Calculated properties

Cu12RhO4(PO4)3 (P1, no. 1) by r2SCAN → calculated density 5.51 g/cm³, energy relative to competing phases 139 meV per atom, atomisation energy per atom 4.44 eV/atom, total DOS at the Fermi energy 0.25 per eV per atom
Sr2SnBi2 (Immm), (121) surface by r2SCAN → vacuum work function 3.5 eV
Cr4Al (I4/m, no. 87), (1 0 0) facet by r2SCAN → surface energy γ 2.5 J m-2
Mg56TiSi7N48 (F222, no. 22) by r2SCAN → ΔH_f -1.0 eV/atom
As2TeSe2 (C2/m, no. 12), (2 0 1) facet by r²SCAN+rVV10 → ionization energy 5.3 eV
Er2TeO6 (P42/mnm), (103) surface by r2SCAN → surface energy γ 1.5 J m-2
BaSrZnWO6 (F-43m, no. 216) by TASK → calculated TASK lowest direct band gap minus fundamental band gap 0.27 eV
Au2BiSb3 (R-3, no. 148) by r²SCAN+rVV10 → modulus of rigidity 28 GPa, elastic modulus (E) 76 GPa
Er2Pd2Pt4B (P4/mmm, no. 123) by r2SCAN (remark: 4f moments left out) → magnetic moment per atom 0.0 μB per atom
Fe7Co4Ga (P4/mmm, no. 123), (2 0 1) facet by r2SCAN → surface energy γ 2.7 J m-2
Lu4SnN3 (P63/mmc, no. 194), (10-10) facet by r2SCAN → surface energy γ 1.4 J m-2
CaLa2C (P-3m1, no. 164) by r2SCAN → average volume per atom 32 Å3/atom